the reaction MoN(PF3)2* → Mo(PF3)2* + N* on Mo/N-terminated β-Mo2N(001) / harmonic transition-state theory on rev-vdW-DF2 (remark: this method missed its lab check on barriers) / log10 k_fwd (s⁻¹) at 200 °C: 7.7 / log10 k_fwd (s⁻¹) at 300 °C: 8.6 / log10 k_fwd (s⁻¹) at 400 °C: 9.2 / log10 of the site-normalized backward rate constant in s⁻¹ at unit coverages, 300 °C: 5.6
the reaction AlH(CH2CHCH2)* → AlH* + CH2CHCH2* on Al/Co-terminated CoAl(110) / harmonic transition-state theory on rev-vdW-DF2 (remark: this method missed its lab check on barriers; the barrier may be too low, as DFT didn't follow the whole path) / log10 k_fwd (s⁻¹) at 200 °C: 3.5 / log10 k_fwd (s⁻¹) at 300 °C: 5.3 / log10 k_fwd (s⁻¹) at 400 °C: 6.6 / log10 of the site-normalized backward rate constant in s⁻¹ at unit coverages, 300 °C: 3.9
the reaction CH3NCH2* → CH3NCH* + H* on Mo(111) / harmonic transition-state theory on rev-vdW-DF2 (remark: this method missed its lab check on barriers) / log10 k_fwd (s⁻¹) at 200 °C: 9.1 / log10 k_fwd (s⁻¹) at 300 °C: 9.9 / log10 k_fwd (s⁻¹) at 400 °C: 10.4 / log10 of the site-normalized backward rate constant in s⁻¹ at unit coverages, 300 °C: 6.8 / log10 γ at 300 °C, γ = reaction probability per gas-surface collision: 0.0
H2O* → OH* + H* on Ir(111) precovered with 13.6 F/nm², 1.03 nm² cell / harmonic transition-state theory on optB88-vdW//rev-vdW-DF2 (remark: the same calculation in rev-vdW-DF2 missed its lab check on clean surfaces' barriers) / log10 k_fwd (s⁻¹) at 200 °C: -5.9 / log10 k_fwd (s⁻¹) at 300 °C: -2.5 / log10 k_fwd (s⁻¹) at 400 °C: -0.1 / log10 of the site-normalized backward rate constant in s⁻¹ at unit coverages, 300 °C: 8.6
the reaction Ni(CH2CHCH2)(Cp)* → Ni(CH2CHCH2)* + (Cp)* on Al/Ni-terminated NiAl(110) / harmonic transition-state theory on optB88-vdW//rev-vdW-DF2 (remark: the same calculation in rev-vdW-DF2 missed its lab check on barriers; the saddle is mainly another motion than the bond's breaking) / log10 k_fwd (s⁻¹) at 200 °C: -0.1 / log10 k_fwd (s⁻¹) at 300 °C: 2.0 / log10 k_fwd (s⁻¹) at 400 °C: 3.6 / log10 of the site-normalized backward rate constant in s⁻¹ at unit coverages, 300 °C: -3.8 / log10 γ at 300 °C, γ = reaction probability per gas-surface collision: -8.9
transfer of CH3C(O)CHC(CH2)O from adsorbed Co(CH3C(O)CHC(CH2)O) onto the Si-terminated CoSi2(111) surface leaving Co as an adatom / harmonic transition-state theory on RPBE//rev-vdW-DF2 (remark: the saddle has no imaginary mode on a rigid slab; the surface itself rearranges; the barrier may be too low, as DFT didn't follow the whole path) / log10 k_fwd (s⁻¹) at 200 °C: 5.8 / log10 k_fwd (s⁻¹) at 300 °C: 6.8 / log10 k_fwd (s⁻¹) at 400 °C: 7.5 / log10 of the site-normalized backward rate constant in s⁻¹ at unit coverages, 300 °C: 5.5
elementary step H2* + O* → OH* + H* on Mo3Si(110) with Si termination / harmonic transition-state theory on optB88-vdW//rev-vdW-DF2 (remark: the same calculation in rev-vdW-DF2 missed its lab check on barriers) / log10 of the forward reaction rate per site in s⁻¹ at unit coverages and 200 °C: 7.6 / log10 of the forward reaction rate per site in s⁻¹ at unit coverages and 300 °C: 8.5 / log10 of the forward reaction rate per site in s⁻¹ at unit coverages and 400 °C: 9.1 / log10 of the site-normalized backward rate constant in s⁻¹ at unit coverages, 300 °C: 10.2
reaction Ni(tmeda)Cl2* + Si* → Ni(tmeda)Cl* + SiCl* on Si-terminated NiSi2(111), tmeda: tetramethylethylenediamine / harmonic transition-state theory on r2SCAN+rVV10//rev-vdW-DF2 (remark: the same calculation in rev-vdW-DF2 missed its lab check on barriers; further bonds break past the saddle) / log10 of the forward reaction rate per site in s⁻¹ at unit coverages and 200 °C: 5.4 / log10 of the forward reaction rate per site in s⁻¹ at unit coverages and 300 °C: 6.7 / log10 of the forward reaction rate per site in s⁻¹ at unit coverages and 400 °C: 7.6 / log10 of the site-normalized backward rate constant in s⁻¹ at unit coverages, 300 °C: -2.1
H loss from cyclo[CCHCHCHCH]* to the surface, giving cyclo[CCCHCHCH]* + H*, on Al/Ir-terminated IrAl(110) / harmonic transition-state theory on optB88-vdW//rev-vdW-DF2 (remark: the same calculation in rev-vdW-DF2 missed its lab check on barriers) / log10 k_fwd (s⁻¹) at 200 °C: 8.9 / log10 k_fwd (s⁻¹) at 300 °C: 9.7 / log10 k_fwd (s⁻¹) at 400 °C: 10.2 / log10 of the site-normalized backward rate constant in s⁻¹ at unit coverages, 300 °C: 5.0
the reaction SiHF2* → SiF2* + H* on Ni-terminated δ-Ni2Si(100) (axes b < a < c) / harmonic transition-state theory on rev-vdW-DF2 (remark: this method missed its lab check on barriers) / log10 k_fwd (s⁻¹) at 200 °C: 10.5 / log10 k_fwd (s⁻¹) at 300 °C: 11.1 / log10 k_fwd (s⁻¹) at 400 °C: 11.5
the reaction CH3Br* → CH3* + Br* on Si-terminated tetragonal MoSi2(112) / harmonic transition-state theory on optB88-vdW//rev-vdW-DF2 (remark: the same calculation in rev-vdW-DF2 missed its lab check on barriers) / log10 k_fwd (s⁻¹) at 200 °C: 6.9 / log10 k_fwd (s⁻¹) at 300 °C: 7.8 / log10 k_fwd (s⁻¹) at 400 °C: 8.4 / log10 of the site-normalized backward rate constant in s⁻¹ at unit coverages, 300 °C: -11.6 / log10 γ at 300 °C, γ = reaction probability per gas-surface collision: -3.1
the reaction Zn(C2H5)2F* → Zn(C2H5)2* + F* on Ru(0001) / harmonic transition-state theory on rev-vdW-DF2 (remark: this method missed its lab check on barriers; only an estimate, as no saddle converged; a reactant or product has no intact minimum; further bonds break past the saddle) / log10 k_fwd (s⁻¹) at 200 °C: 11.6 / log10 k_fwd (s⁻¹) at 300 °C: 12.0 / log10 k_fwd (s⁻¹) at 400 °C: 12.3
SiH3I* → SiH2I* + H* on the Si/Ti-terminated C54-TiSi2(131) surface (lattice parameters a < b < c) / harmonic transition-state theory on optB88-vdW//rev-vdW-DF2 (remark: the same calculation in rev-vdW-DF2 missed its lab check on barriers; it probably has a faster way to split) / log10 k_fwd (s⁻¹) at 200 °C: 13.0 / log10 k_fwd (s⁻¹) at 300 °C: 13.0 / log10 k_fwd (s⁻¹) at 400 °C: 13.0 / log10 of the site-normalized backward rate constant in s⁻¹ at unit coverages, 300 °C: 8.6 / log10 γ at 300 °C, γ = reaction probability per gas-surface collision: 0.0
the reaction AlH* → Al* + H* on Al-terminated RuAl(100) / harmonic transition-state theory on r2SCAN+rVV10//rev-vdW-DF2 (remark: the same calculation in rev-vdW-DF2 missed its lab check on barriers) / log10 k_fwd (s⁻¹) at 200 °C: 2.8 / log10 k_fwd (s⁻¹) at 300 °C: 4.5 / log10 k_fwd (s⁻¹) at 400 °C: 5.7 / log10 of the site-normalized backward rate constant in s⁻¹ at unit coverages, 300 °C: 8.9
CH3CN(a) → CH2CN(a) + H(a) on CoSi(100)-Co/Si / harmonic transition-state theory on RPBE//rev-vdW-DF2 / log10 k_fwd (s⁻¹) at 200 °C: 1.0 / log10 k_fwd (s⁻¹) at 300 °C: 3.1 / log10 k_fwd (s⁻¹) at 400 °C: 4.5 / log10 of the site-normalized backward rate constant in s⁻¹ at unit coverages, 300 °C: 8.1 / log10 γ at 300 °C, γ = reaction probability per gas-surface collision: -8.8
the reaction TiF4* + H* → TiF3* + HF* on N/Ti-terminated TiN(100) / harmonic transition-state theory on rev-vdW-DF2 (remark: this method missed its lab check on barriers; freeing the products takes more than this barrier; a reactant or product has no intact minimum) / log10 of the forward reaction rate per site in s⁻¹ at unit coverages and 200 °C: -10.0 / log10 of the forward reaction rate per site in s⁻¹ at unit coverages and 300 °C: -5.9 / log10 of the forward reaction rate per site in s⁻¹ at unit coverages and 400 °C: -3.0
cleavage of fluorine from surface-bound SiH2F2, with SiH2F and F both staying adsorbed, on TaSi2(10-12) terminated by silicon / harmonic transition-state theory on r2SCAN+rVV10//rev-vdW-DF2 (remark: the same calculation in rev-vdW-DF2 missed its lab check on barriers) / log10 k_fwd (s⁻¹) at 200 °C: 6.3 / log10 k_fwd (s⁻¹) at 300 °C: 7.4 / log10 k_fwd (s⁻¹) at 400 °C: 8.2 / log10 of the site-normalized backward rate constant in s⁻¹ at unit coverages, 300 °C: 8.5 / log10 γ at 300 °C, γ = reaction probability per gas-surface collision: -1.5
dissociation of adsorbed HI into H* and I* on Rh(111) at an I precoverage of 6.0 nm⁻², 1.01 nm² cell / harmonic transition-state theory on RPBE//rev-vdW-DF2 (remark: the saddle is mainly another motion than the bond's breaking; the reactant is unbound in this method, so this means little) / log10 k_fwd (s⁻¹) at 200 °C: 11.0 / log10 k_fwd (s⁻¹) at 300 °C: 11.4 / log10 k_fwd (s⁻¹) at 400 °C: 11.7
CH3OH(a) → CH3O(a) + H(a) on Al3Sc(111)-Al/Sc / harmonic transition-state theory on optB88-vdW//rev-vdW-DF2 (remark: the same calculation in rev-vdW-DF2 missed its lab check on barriers) / log10 k_fwd (s⁻¹) at 200 °C: 8.6 / log10 k_fwd (s⁻¹) at 300 °C: 9.3 / log10 k_fwd (s⁻¹) at 400 °C: 9.9 / log10 of the site-normalized backward rate constant in s⁻¹ at unit coverages, 300 °C: -2.5 / log10 γ at 300 °C, γ = reaction probability per gas-surface collision: 0.0
the reaction CH3N(C)CH3* → CH3N(C)CH2* + H* on Co(0001) / harmonic transition-state theory on RPBE//rev-vdW-DF2 / log10 k_fwd (s⁻¹) at 200 °C: -3.9 / log10 k_fwd (s⁻¹) at 300 °C: -1.2 / log10 k_fwd (s⁻¹) at 400 °C: 0.7 / log10 of the site-normalized backward rate constant in s⁻¹ at unit coverages, 300 °C: 7.2
reaction Nb(cyclo[CCHCHCHCH])(Cp)* → Nb(Cp)* + cyclo[CCHCHCHCH]* on Si-terminated NbSi2(10-12) / harmonic transition-state theory on r2SCAN+rVV10//rev-vdW-DF2 (remark: the same calculation in rev-vdW-DF2 missed its lab check on barriers; the barrier may be far too high, as the path may not begin at the reactant's lowest pose) / log10 k_fwd (s⁻¹) at 200 °C: 5.4 / log10 k_fwd (s⁻¹) at 300 °C: 6.9 / log10 k_fwd (s⁻¹) at 400 °C: 7.9
the reaction Al(C2H5)3F* → Al(C2H5)2F* + C2H5* on Al-terminated γ-TiAl(110) / harmonic transition-state theory on r2SCAN+rVV10//rev-vdW-DF2 (remark: the same calculation in rev-vdW-DF2 missed its lab check on barriers; the slab's lower magnetic state isn't used) / log10 k_fwd (s⁻¹) at 200 °C: 4.4 / log10 k_fwd (s⁻¹) at 300 °C: 5.7 / log10 k_fwd (s⁻¹) at 400 °C: 6.6 / log10 of the site-normalized backward rate constant in s⁻¹ at unit coverages, 300 °C: 2.7
surface reaction CH2CHCCH_ads → CH2CHCC_ads + H_ads on single-crystal Cu(111) / harmonic transition-state theory on RPBE//rev-vdW-DF2 / log10 k_fwd (s⁻¹) at 200 °C: 1.6 / log10 k_fwd (s⁻¹) at 300 °C: 3.9 / log10 k_fwd (s⁻¹) at 400 °C: 5.6 / log10 of the site-normalized backward rate constant in s⁻¹ at unit coverages, 300 °C: 4.7 / log10 γ at 300 °C, γ = reaction probability per gas-surface collision: -10.4
cleavage of hydrogen from surface-bound CH4, with CH3 and H both staying adsorbed, on Mo5Si3(110) terminated by silicon / harmonic transition-state theory on r2SCAN+rVV10//rev-vdW-DF2 (remark: the same calculation in rev-vdW-DF2 missed its lab check on barriers) / log10 k_fwd (s⁻¹) at 200 °C: -0.3 / log10 k_fwd (s⁻¹) at 300 °C: 1.4 / log10 k_fwd (s⁻¹) at 400 °C: 2.6 / log10 of the site-normalized backward rate constant in s⁻¹ at unit coverages, 300 °C: 0.9 / log10 γ at 300 °C, γ = reaction probability per gas-surface collision: -9.7
surface reaction CH2NCH_ads → CH2N_ads + CH_ads at the Al-terminated (001) surface of θ-CuAl2 / harmonic transition-state theory on rev-vdW-DF2 (remark: this method missed its lab check on barriers) / log10 k_fwd (s⁻¹) at 200 °C: -0.2 / log10 k_fwd (s⁻¹) at 300 °C: 2.1 / log10 k_fwd (s⁻¹) at 400 °C: 3.7 / log10 of the site-normalized backward rate constant in s⁻¹ at unit coverages, 300 °C: -5.2
the reaction Al(CH3)3Br* → Al(CH3)2Br* + CH3* on Al-terminated Al3Ti(110) / harmonic transition-state theory on optB88-vdW//rev-vdW-DF2 (remark: the same calculation in rev-vdW-DF2 missed its lab check on barriers; only an estimate, as no saddle converged; further bonds break past the saddle) / log10 k_fwd (s⁻¹) at 200 °C: 9.1 / log10 k_fwd (s⁻¹) at 300 °C: 9.7 / log10 k_fwd (s⁻¹) at 400 °C: 10.2
the reaction TiBr4* + SiH3* → TiBr3* + SiH3Br* on Si-terminated TiSi(210) (axes b < c < a) / harmonic transition-state theory on optB88-vdW//rev-vdW-DF2 (remark: the same calculation in rev-vdW-DF2 missed its lab check on barriers; a lower minimum lies just before the saddle) / log10 of the forward reaction rate per site in s⁻¹ at unit coverages and 200 °C: 5.3 / log10 of the forward reaction rate per site in s⁻¹ at unit coverages and 300 °C: 6.6 / log10 of the forward reaction rate per site in s⁻¹ at unit coverages and 400 °C: 7.6
surface reaction CH3N(C)CH2CN(CH2)CH3_ads → CH3N(C)CH2CN(CH)CH3_ads + H_ads on single-crystal Ni(111) / harmonic transition-state theory on RPBE//rev-vdW-DF2 / log10 k_fwd (s⁻¹) at 200 °C: 8.1 / log10 k_fwd (s⁻¹) at 300 °C: 9.1 / log10 k_fwd (s⁻¹) at 400 °C: 9.8 / log10 of the site-normalized backward rate constant in s⁻¹ at unit coverages, 300 °C: 7.5
the reaction CH3N(CH)CH* → CH3NCH* + CH* on Al/Rh-terminated RhAl(110) / harmonic transition-state theory on r2SCAN+rVV10//rev-vdW-DF2 (remark: the same calculation in rev-vdW-DF2 missed its lab check on barriers) / log10 k_fwd (s⁻¹) at 200 °C: 3.8 / log10 k_fwd (s⁻¹) at 300 °C: 5.6 / log10 k_fwd (s⁻¹) at 400 °C: 6.8 / log10 of the site-normalized backward rate constant in s⁻¹ at unit coverages, 300 °C: 1.7
dissociation of adsorbed SiCl2CH2CHCH2 into adsorbed SiClCH2CHCH2 and an adsorbed Cl atom on Si-terminated PtSi(011) (axes b < a < c) / harmonic transition-state theory on rev-vdW-DF2 (remark: this method missed its lab check on barriers) / log10 k_fwd (s⁻¹) at 200 °C: 11.7 / log10 k_fwd (s⁻¹) at 300 °C: 11.9 / log10 k_fwd (s⁻¹) at 400 °C: 12.1 / log10 of the site-normalized backward rate constant in s⁻¹ at unit coverages, 300 °C: 7.5
the reaction CH3OH* → CH2OH* + H* on Al-terminated Al3Ta(110) / harmonic transition-state theory on rev-vdW-DF2 (remark: this method missed its lab check on barriers) / log10 k_fwd (s⁻¹) at 200 °C: -3.6 / log10 k_fwd (s⁻¹) at 300 °C: -0.9 / log10 k_fwd (s⁻¹) at 400 °C: 1.1 / log10 γ at 300 °C, γ = reaction probability per gas-surface collision: -10.9
reaction Ru(Me-amd)* → Ru(CH3NC(CH3)NCH2)* + H* on Ru/Si-terminated CsCl-type RuSi(110), Me-amd: N,N'-dimethylacetamidinate / harmonic transition-state theory on r2SCAN+rVV10//rev-vdW-DF2 (remark: the same calculation in rev-vdW-DF2 missed its lab check on barriers) / log10 k_fwd (s⁻¹) at 200 °C: 4.0 / log10 k_fwd (s⁻¹) at 300 °C: 5.5 / log10 k_fwd (s⁻¹) at 400 °C: 6.6 / log10 of the site-normalized backward rate constant in s⁻¹ at unit coverages, 300 °C: 6.3